Ru(CH3)Cp(CO)2 adsorbed on Ru(0001) precovered with 7.5 CO per nm², 1.59 nm² cell; optB88-vdW//rev-vdW-DF2 (remark: the same calculation in rev-vdW-DF2 missed its lab check on clean surfaces); ΔE_ads (negative for stable adsorption) -2.23 eV
HI adsorbate on Rh(111) precovered with acetylacetonate (acac) at an areal density of 1.9 nm⁻², 1.57 nm² cell, acac: acetylacetonate; rev-vdW-DF2 (remark: this method missed its lab check on clean surfaces); ΔE_ads (negative for stable adsorption) -0.68 eV
MoOCl4 adsorbed on Si-terminated Mo3Si(110) precovered with 5.2 I per nm², lateral cell area: 1.35 nm²; rev-vdW-DF2 (remark: this method missed its lab check on clean surfaces); ΔE_ads (negative for stable adsorption) -2.27 eV
NH3 adsorbed on Ir(211) precovered with 9.1 NH per nm², 1.09 nm² cell; rev-vdW-DF2 (remark: this method missed its lab check on clean surfaces); ΔE_ads (negative for stable adsorption) -0.91 eV; change in adsorption energy relative to the clean surface (positive = weaker binding) 0.55 eV
Al(CH2CHCH2)Cl2 adsorbed on the (100) facet of NiAl with Al as the terminating layer; r2SCAN+rVV10//rev-vdW-DF2 (remark: the same calculation in rev-vdW-DF2 missed its lab check); ΔE_ads (negative for stable adsorption) -3.60 eV; formation energy (reference phases: Al(s), CH4(g), HCl(g), H2(g)) -2.05 eV
Co(tmeda)Cl2 adsorbed on Si-terminated CoSi2(111) precovered with 6.1 I per nm², 1.49 nm² cell, tmeda: tetramethylethylenediamine; optB88-vdW//rev-vdW-DF2 (remark: the same calculation in rev-vdW-DF2 missed its lab check on clean surfaces; an adsorbed state may be short-lived); ΔE_ads (negative for stable adsorption) -0.56 eV
Al(CH3)3 adsorbed on Mo(110) precovered with 10.7 O per nm², 1.12 nm² cell; r2SCAN+rVV10//rev-vdW-DF2 (remark: the same calculation in rev-vdW-DF2 missed its lab check on clean surfaces; an adsorbed state may be short-lived; it may split as it lands; the layer has a lower arrangement that the search missed); ΔE_ads (negative for stable adsorption) -1.92 eV